Simulation summary

## C₄H₆NO₅Rh in P2₁/c
hybrid DFT (HSE06) results
computed bandgap energy: 2.4 eV

## CoRh₃ in Pm3̄m
DFT (r2SCAN) results
computed bandgap energy: 0.0 eV

## Rb2Bi2O5 in P1
hybrid DFT (HSE06) results
computed bandgap energy: 3.2 eV

## V₄Mn₃Ga in Pmmm
DFT (r2SCAN) results
computed bandgap energy: 0.0 eV

## Ce₂EuSi₂S₈ in Cc
hybrid DFT (HSE06) results
computed bandgap energy: 2.4 eV

## Cs₂Tl₃Cl₅ in C2/m
hybrid DFT (HSE06) results
computed bandgap energy: 3.7 eV

## RbInF₄·2H₂O in C2/c
hybrid DFT (HSE06) results
computed bandgap energy: 7.2 eV

## AuHfN in Pmmn
hybrid DFT (HSE06) results
computed bandgap energy: 0.0 eV

## Tl2InCl5 in C2/c
r2SCAN+rVV10 results
computed bandgap energy: 3.5 eV

## RaGdF₅ in C2/c
hybrid DFT (HSE06) results
computed bandgap energy: 8.9 eV

## CrAmO₆ in C2
hybrid DFT (HSE06) results
computed bandgap energy: 2.5 eV

## La₂CuHfS₅ in Cmc2₁
hybrid DFT (HSE06) results
computed bandgap energy: 0.0 eV